Computed values

Formula; Space group; Case; Method; non-dissociative NH3 adsorption energy with the RPBE functional [eV]
Ba4GeO3; P2_1/m, #11; (101) surface plane; RPBE; -0.43
TiHf5C6; C2/m, #12; (131) surface plane; RPBE; -0.58
Bi2ScEr; P-3m1, #164; (10-10) surface plane; RPBE; -0.90
Zr3UC4; I4/mmm, #139; (100) surface plane; RPBE; -0.54